Computed values

We ran r²SCAN+rVV10 on the etch step (*N)2SiF2 + HCl(g) → (*N)SiClF2 + *NH (HCl breaking the Si-N back bond; once the site has reacted with 1 HF) on NH2/NH-terminated β-Si3N4(10-10) (4.5 NH2/nm², 4.5 NH/nm²) (1.32 nm² slab model) (remark: this method missed its lab check on barriers; a higher saddle may lie on the way; the saddle covers only a later part of the step) and found that its transition-state energy (relative to the separated reactants) is 1.11 eV.
We ran r²SCAN+rVV10 on the reaction Ge-Se + H2 → Ge-H + H-Se of one molecule with one Ge-Se bond in amorphous GeSe network (single representative bond, d(Ge–Se) = 2.38 Å, ∠Ge–Se–Ge = 105°, attacked Ge bonded to 2 Se + 2 Ge, leaving Se to 2 Ge) (remark: barely checked against measurements; a learned potential made the glass; other bonds change too; probably about 0.2 eV too low, to judge by coupled cluster on molecules) and found that its transition-state energy (relative to the free gas and the empty glass) is 1.81 eV and its activation barrier (from the molecule's lowest state beside the bond) is 1.21 eV.
When the reaction Al-N + H2 → Al-H + H-N of one molecule with one Al-N bond in amorphous Al3O3N (mean over 3 typical bonds) is calculated with rev-vdW-DF2 on r²SCAN+rVV10 geometries (remark: barely checked against measurements; a learned potential made the glass; probably about 0.2 eV too low, to judge by coupled cluster on molecules; the search is unsure in glasses with a metal; at some sites the attacked bond doesn't fully break), the transition-state energy (relative to the free gas and the empty glass) is 2.70 eV.
We ran rev-vdW-DF2//r²SCAN+rVV10 on the reaction O-Ru(C5H5)* + O3 → O-Ru(C5H5O3)* (oxidant's insertion; following O-H* + RuCp2 → O-Ru(C5H5)* + CpH; the grafted Ru is bonded to one O and one OH of the surface) on α-cristobalite SiO2(101) with single silanols (one OH per surface Si) at 4.9 per nm² (lateral cell area of 1.63 nm²) (remark: not checked against measurements; a barrierless path may exist; a spin crossing wasn't calculated; its electronic state is in doubt; one determinant describes ozone poorly) and found that its transition-state energy (relative to the separated reactants) is -0.13 eV and its reverse barrier is 0.72 eV.
When the etch step (*Ge)2(*GeH)Ge(OH) + HBr(g) → (*Ge)2(*GeH)GeBr + H2O(g) (HBr replacing OH) on OH/H-terminated Ge(100)-(2×1) (one of each per dimer, all OH on one side of the row) (the Ge whose 1.80 Å bond is severed, initially bonded to O (1.80 Å) and Ge (2.44, 2.45, 2.52 Å), simulation cell of 1.28 nm²) is calculated with HSE06-D3(BJ)//r²SCAN+rVV10 (remark: r2SCAN+rVV10 missed its lab check on barriers; a higher saddle may lie on the way; the saddle covers only a later part of the step), the transition-state energy (relative to the separated reactants) is -0.78 eV and the overall barrier (largest rise from any state to a later one, desorption included) is 0.57 eV.
We ran PBE0-D3(BJ) on r²SCAN+rVV10 geometries on the reaction Ti-O + NH3 → Ti-NH2 + H-O of one molecule with one Ti-O bond in amorphous TiSi2O6 network (one bond selected for low product energy, r = 2.18 Å, CN(attacked Ti) = 6 O, CN(leaving O) = 3 Ti, angles to the bond at the leaving atom 92° and 98°) (remark: barely checked against measurements; a learned potential made the glass; other bonds change too; probably about 0.2 eV too low, to judge by coupled cluster on molecules; the search is unsure in glasses with a metal) and found that its transition-state energy (relative to the free gas and the empty glass) is 0.15 eV.
When the reaction Al-O + H2 → Al-H + H-O of one molecule with one Al-O bond in amorphous Zr2Al2O7 (mean over 3 typical bonds) is calculated with r²SCAN on r²SCAN+rVV10 geometries (remark: barely checked against measurements; a learned potential made the glass; probably about 0.2 eV too low, to judge by coupled cluster on molecules; the search is unsure in glasses with a metal; many such bonds gave no path; at some sites the attacked bond doesn't fully break; at some sites a higher saddle may lie on the way), the transition-state energy (relative to the free gas and the empty glass) is 2.22 eV.
When the reaction Si-O + HCl → Si-Cl + H-O of one molecule with one Si-O bond in amorphous Si4O5N2 network (minimum encountered when sampling such bonds) is calculated with r²SCAN+rVV10 (remark: barely checked against measurements; a learned potential made the glass; probably about 0.2 eV too low, to judge by coupled cluster on molecules), the transition-state energy (relative to the free gas and the empty glass) is 0.03 eV.
We ran r²SCAN+rVV10 on the reaction Si-H + CH3OH → Si-OCH3 + H2 of one molecule with one Si-H bond in a-Si:H (10% H, H12Si108 cell) (single bond picked as typical, 1.49 Å, attacked Si with H/Si neighbour counts 1/3, leaving H with 1 Si neighbours) (remark: barely checked against measurements; a learned potential made the glass; some cells of the glass have a lower form; probably about 0.2 eV too low, to judge by coupled cluster on molecules) and found that its transition-state energy (relative to the free gas and the empty glass) is 1.69 eV.
When the reaction Si-O + HBr → Si-Br + H-O of one molecule with one Si-O bond in Si30C10O55H30 supercell representing OSG (SiCOH) with 1 terminal methyl per 3 Si (for one representative 1.63 Å Si–O bond, attacked Si coordinated by 3 O and 1 C, leaving O by 2 Si, Si–O–Si angle 144°) is calculated with PBE0-D3(BJ) on r²SCAN+rVV10 geometries (remark: barely checked against measurements; the glass is a bond-switching model; probably about 0.2 eV too low, to judge by coupled cluster on molecules; the attacked bond doesn't fully break; a higher saddle may lie on the way), the transition-state energy (relative to the free gas and the empty glass) is 1.51 eV and the activation barrier (from the molecule's lowest state beside the bond) is 1.49 eV.
When the reaction Si-C + HBr → Si-Br + H-C of one molecule with one Si-C bond in a-SiC:H with 42 at.% H (modeled as Si40C44H60) (bond length 1.89 Å, site chosen for a low product, attacked atom Si (4 C), leaving atom C (1 H, 3 Si, at 84°, 113° and 116° to the bond)) is calculated with r²SCAN+rVV10 (remark: barely checked against measurements; the glass is a bond-switching model; probably about 0.2 eV too low, to judge by coupled cluster on molecules), the transition-state energy (relative to the free gas and the empty glass) is 1.61 eV and the activation barrier (from the molecule's lowest state beside the bond) is 1.32 eV.
We ran PBE0-D3(BJ) on r²SCAN+rVV10 geometries on the reaction Hf-O + CH3OH → Hf-OCH3 + H-O of one molecule with one Hf-O bond in amorphous HfSiO4 network (site-averaged over 3 representative bonds) (remark: barely checked against measurements; a learned potential made the glass; probably about 0.2 eV too low, to judge by coupled cluster on molecules; the search is unsure in glasses with a metal; at some sites the attacked bond doesn't fully break) and found that its transition-state energy (relative to the free gas and the empty glass) is 1.53 eV.
We ran r²SCAN on r²SCAN+rVV10 geometries on the reaction Si-O + H2 → Si-H + H-O of one molecule with one Si-O bond in amorphous Hf2Si2O5N2 network (at one 1.63 Å bond picked for a low product, with the attacked Si bonded to 1 O and 3 N, and the leaving O to 1 Si and 2 Hf at angles of 123° and 126° to the bond) (remark: barely checked against measurements; a learned potential made the glass; probably about 0.2 eV too low, to judge by coupled cluster on molecules; the search is unsure in glasses with a metal; the highest of 2 saddles; a higher saddle may lie on the way) and found that its transition-state energy (relative to the free gas and the empty glass) is 3.57 eV and its activation barrier (from the molecule's lowest state beside the bond) is 3.68 eV.
When the reaction Sn-O + NH3 → Sn-NH2 + H-O of one molecule with one Sn-O bond in amorphous ZnSnO3 network (single representative site, r(Sn–O) = 2.03 Å, 6 O on the attacked Sn, 1 Zn + 2 Sn on the leaving O, angles to the bond 106°/128°) is calculated with PBE0-D3(BJ) on r²SCAN+rVV10 geometries (remark: barely checked against measurements; a learned potential made the glass; other bonds change too; probably about 0.2 eV too low, to judge by coupled cluster on molecules; the search is unsure in glasses with a metal; the energy may include a settling of the glass; a higher saddle may lie on the way), the transition-state energy (relative to the free gas and the empty glass) is 2.64 eV.
When the reaction Si-Si + HBr → Si-Br + H-Si of one molecule with one Si-Si bond in amorphous SiOₓ with x = 1.75 (modelled as Si40O70) (at one 2.38 Å bond picked as typical, with the attacked Si bonded to 3 O and 1 Si, and the leaving Si to 3 O and 1 Si at angles of 107°, 108° and 118° to the bond) is calculated with r²SCAN on r²SCAN+rVV10 geometries (remark: barely checked against measurements; the glass is a bond-switching model; other bonds change too; probably about 0.2 eV too low, to judge by coupled cluster on molecules), the transition-state energy (relative to the free gas and the empty glass) is 1.84 eV and the activation barrier (from the molecule's lowest state beside the bond) is 1.39 eV.
We ran rev-vdW-DF2 on r²SCAN+rVV10 geometries on the reaction Ca-O + H2 → Ca-H + H-O of one molecule with one Ca-O bond in amorphous CaMgSi2O6 network (typical site, 2.33 Å Ca–O bond between the attacked Ca (bonded to 8 O) and the leaving O (bonded to 1 Si, 1 Mg and 2 Ca, at 84°, 91° and 140° to the bond)) (remark: barely checked against measurements; a learned potential made the glass; other bonds change too; probably about 0.2 eV too low, to judge by coupled cluster on molecules; the search is unsure in glasses with a metal) and found that its transition-state energy (relative to the free gas and the empty glass) is 2.04 eV.
We ran r²SCAN+rVV10 on the reaction Ge-Se + H2O → Ge-OH + H-Se of one molecule with one Ge-Se bond in amorphous GeSe2 network (local geometry of one site selected for a low transition state: Ge–Se 2.34 Å, Ge–Se–Ge 103°, 4 Se nearest neighbours at the attacked Ge, 2 Ge at the leaving Se) (remark: barely checked against measurements; a learned potential made the glass; probably about 0.2 eV too low, to judge by coupled cluster on molecules; the highest of 2 saddles) and found that its transition-state energy (relative to the free gas and the empty glass) is 0.33 eV and its activation barrier (from the molecule's lowest state beside the bond) is 0.33 eV.